Compound & Symmetry & Case & Theory & Remark & Result \\
\hline
orthorhombic CaPdBi & Pnma & - & r²SCAN+rVV10 & - & shear modulus G 28 GPa; Young's modulus (Y) 74 GPa \\
trigonal SrSi$_{4}$O$_{9}$ & P321 & - & HSE06 & - & computed band-gap energy 6.63 eV \\
hexagonal HfTiPd$_{6}$ & P6$_{3}$/mmc & $\mathrm{O_{i}}$ & MS2 & sensitive to the k-mesh & binding energy of an extra oxygen atom to the host lattice 0.83 eV \\
cubic Pt$_{7}$Au & Fm-3m & $\mathrm{Li_{i}}$ & r2SCAN & sensitive to the k-mesh & binding energy of an extra lithium atom to the host lattice -1.37 eV; insertion voltage for a single Li atom -1.37 V \\
hexagonal RbYTe$_{2}$ & P6$_{3}$/mmc & - & r²SCAN+rVV10 & - & magnetic moment 0.00 μB/atom \\
orthorhombic NaCN$_{2}$H & Pbcm & - & DD-r²SCANH & - & computed band-gap energy 7.75 eV \\
tetragonal FeCu$_{2}$Al$_{4}$ & I4/mmm & - & r2SCAN & - & maximum on-site magnetic moment 1.63 μ_B; μ$_{0M}$ 0.00 T; magnitude of the spin polarisation of the Fermi-level density of states 0.00 %; FM stabilisation energy against the most favourable competing order -78 meV per magnetic atom \\
orthorhombic MgTi$_{3}$N$_{4}$ & Cmmm & neutral $\mathrm{V_{N}}$, N-rich & r2SCAN & - & defect formation energy 3.32 eV \\
tetragonal Ag$_{8}$Se & I4/mmm & - & r²SCAN+rVV10 & - & heat of formation -0.01 eV/atom \\
Na6MgZr3Si2O8(PO4)4 & P1 & - & G0W0 with the Bethe-Salpeter equation (from r²SCAN) & - & computed G0W0+BSE optical gap 6.15 eV; lowest direct excitonic transition energy from G₀W₀ and the Bethe–Salpeter equation 6.15 eV; computed exciton binding energy included in the optical gap 1.59 eV \\
trigonal BaTa$_{2}$O$_{6}$ & P-31m & (0001) slab & band alignment (HSE06, as a correction to r²SCAN) & about 2.6 eV more on a face of like energy & HSE06 valence band offset (hole barrier) from InP -0.16 eV \\
rhombohedral CaGdO$_{2}$ & R-3m & $\mathrm{C_{i}}$ & r2SCAN & with one O atom pushed out of its site & effective volume of one added carbon atom 16.8 Å³ \\